Crystal & Symmetry & System & Functional & Band gap E$_g$ used in the calculation (HSE06 including spin–orbit interaction, overlap counted as negative) [eV] \\
\hline
bismuth telluride (Bi$_2$Te$_3$) & Fddd, No. 70 & temperature: 600, bands: hse06, doping: 19 & r2SCAN's bands fitted to HSE06's (with spin-orbit coupling) & 0.29 \\
β-platinum dioxide & Pnnm, No. 58 & temperature: 600, bands: hse06, doping: 21 & r2SCAN's bands fitted to HSE06's (with spin-orbit coupling) & 2.04 \\
Li$_3$Ta$_3$W$_2$Fe$_5$Ge$_5$ & C2, No. 5 & - & r2SCAN's bands fitted to HSE06's (with spin-orbit coupling) & 1.13 \\
LiGeTe$_2$ & P-1, No. 2 & temperature: 600, bands: hse06, doping: 21 & r2SCAN's bands fitted to HSE06's (with spin-orbit coupling) & 1.04 \\
MgZn$_3$Te$_4$ & I-42m, No. 121 & temperature: 900, bands: hse06, doping: 19 & r2SCAN's bands fitted to HSE06's (with spin-orbit coupling) & 2.17 \\
dimorphite (tetraarsenic trisulfide) & - & temperature: 600, bands: hse06, doping: 21 & r2SCAN's bands fitted to HSE06's (with spin-orbit coupling) & 2.70 \\
NiHf$_3$S$_6$ & R-3, No. 148 & - & r2SCAN's bands fitted to HSE06's (with spin-orbit coupling) & -0.03 \\
TlRh$_5$S$_8$ & C2/m, No. 12 & temperature: 600, bands: hse06, doping: 19 & r2SCAN's bands fitted to HSE06's (with spin-orbit coupling) & 1.11 \\
Li$_3$Hf$_3$Ta$_2$Co$_5$Ge$_5$ & R3m, No. 160 & temperature: 600, bands: hse06, doping: 21 & r2SCAN's bands fitted to HSE06's (with spin-orbit coupling) & 1.71 \\
Te$_8$S & C2, No. 5 & temperature: 300, bands: hse06, doping: 19 & r2SCAN's bands fitted to HSE06's (with spin-orbit coupling) & 0.63 \\
InSiTe$_3$ & R-3, No. 148 & temperature: 600, bands: hse06, doping: 19 & r2SCAN's bands fitted to HSE06's (with spin-orbit coupling) & 1.10 \\
CsCuHfTe$_3$ & P2$_1$/m, No. 11 & temperature: 600, bands: hse06, doping: 19 & r2SCAN's bands fitted to HSE06's (with spin-orbit coupling) & 0.46 \\
WC-type tantalum arsenide & - & - & r2SCAN's bands fitted to HSE06's (with spin-orbit coupling) & -0.27 \\
Cd$_2$Ni$_3$O$_8$ & C2/m, No. 12 & temperature: 600, bands: hse06, doping: 21 & r2SCAN's bands fitted to HSE06's (with spin-orbit coupling) & 2.13 \\
AgCu$_3$O$_2$ & I4$_1$32, No. 214 & temperature: 600, bands: hse06, doping: 21 & r2SCAN's bands fitted to HSE06's (with spin-orbit coupling) & 1.56 \\
Tl$_3$GeTe$_3$ & R-3, No. 148 & temperature: 600, bands: hse06, doping: 19 & r2SCAN's bands fitted to HSE06's (with spin-orbit coupling) & 1.18 \\